PaPo$_{4}$Tl$_{3}$ in #65; DFT-HSE06; computed band gap 0.55 eV
Bi$_{2}$Cl$_{3}$FeO$_{7}$Se$_{2}$ in #11; r2SCAN+U+rVV10; hole density of states mass 3.9 m_e; effective density of valence states at 300 K 1.9e+20 per cm³; distance to the next valence band of its spin 0.02 eV
K$_{4}$Nb$_{8}$O$_{34}$P$_{4}$Si in #115; r2SCAN shifted to the HSE06 gap; onset of direct absorption at 1 per μm 3.81 eV; computed onset above band gap 0.32 eV; onset of direct absorption at 10 per μm 4.44 eV; direct absorption at 589 nm 0.00 per μm; efficiency of an ideal solar cell 0.5 μm thick by direct absorption 0.2 %
Ba$_{6}$NP$_{2}$S in #14; r2SCAN+rVV10; mean Bader basin volume (Ba) 31.5 Å³; mean Bader basin volume (P) 44.0 Å³; mean Bader basin volume (N) 20.5 Å³; mean Bader basin volume (S) 34.1 Å³
C$_{8}$H$_{8}$O$_{3}$S in #14; r2SCAN+rVV10 shifted to the HSE06 gap; refractive index at 589 nm (along b) 1.66; refractive index at 589 nm (at 44° from a) 1.84; refractive index at 589 nm (at 43° from c) 1.91
Fe$_{2}$O$_{6}$Rh in #136; r2SCAN+U; net magnetic moment 0.78 μB per atom
NdCu4Ag in F-43m; DFT-r2SCAN; bulk modulus 112 GPa
DyNiSn in #62; DFT-r2SCAN; elastic constant (C11) 157 GPa; elastic constant (C12) 47.1 GPa; elastic constant (C13) 66.2 GPa; elastic constant (C22) 159 GPa; elastic constant (C23) 98.9 GPa; elastic constant (C33) 153 GPa
BeF$_{4}$Zn in #82; DFT-r2SCAN; nearest neighbours (Be–F) 1.55 Å; nearest neighbours (Zn–F) 1.90 Å
Hg3MnS2F6 in P-3m1; r2SCAN+U+rVV10; hole mass (in the ab plane) 3.5 m_e; hole mass (along c) 4.4 m_e
Rb3AgCu2F9 in P-1; r2SCAN+U; volume 14.7 Å³ per atom
KNaAl2Br8 in R-3; r2SCAN+rVV10; electron density of states mass 0.36 m_e; effective density of conduction states at 300 K 5.3e+18 per cm³; distance to the next conduction band 1.13 eV; hole mass 9.0 m_e; hole density of states mass 17 m_e; effective density of valence states at 300 K 1.8e+21 per cm³